First-principles data

Within HSE06, barium substituting for cesium ($\mathrm{Ba_{Cs}}$) in CsHoCdTe$_3$ [Cmcm] (remark: 4f levels left out) is found to have a transition level ε(+1/-1) measured from the VBM of 2.00 eV and a transition level ε(+1/-1) measured down from the CBM of 0.19 eV. Fluorine substituting for selenium ($\mathrm{F_{Se}}$) in Ba$_6$Te$_3$SeS$_2$ [C2/m] was studied in HSE06, where its transition level ε(+1/0) measured from the VBM equals 2.31 eV and its transition level ε(+1/0) measured down from the CBM equals 0.04 eV. Within HSE06, the sulfur-carbon pair ($\mathrm{S_{Si}}$–$\mathrm{C_{Si}}$) in silicon-I is found to have a transition level ε(+1/0) measured from the VBM of 0.42 eV and a transition level ε(+1/0) measured down from the CBM of 0.73 eV. Interstitial H in 6H-SiC [P63mc] was studied in HSE06, where its transition level ε(+1/-1) measured from the VBM equals 1.80 eV and its transition level ε(+1/-1) measured down from the CBM equals 1.12 eV. Hydrogen at an interstitial site ($\mathrm{H_{i}}$) in InAl$_2$P$_3$ [Cc] was studied in DD-RSH-CAM, where its transition level ε(+1/-1) measured from the VBM equals 1.49 eV and its transition level ε(+1/-1) measured down from the CBM equals 0.97 eV. Within HSE06, cobalt substituting for gallium ($\mathrm{Co_{Ga}}$) in orthorhombic silver gallium sulfide is found to have a transition level ε(0/-1) measured from the VBM of 0.35 eV and a transition level ε(0/-1) measured down from the CBM of 2.04 eV. The magnesium-gallium pair ($\mathrm{Mg_{Hf}}$–$\mathrm{Ga_{Hf}}$) in HZO [Pc] (alloy in an ordered configuration) was studied in PBE0 (remark: the host may rearrange around Ga_Hf–Mg_Hf(-1)), where its transition level ε(-1/-3) measured from the VBM equals 1.85 eV. Interstitial H in Pb3ZrTi2O9 [Cm] was studied in HSE06, where its transition level ε(+1/-1) measured from the VBM equals 3.14 eV and its transition level ε(+1/-1) measured down from the CBM equals 0.24 eV.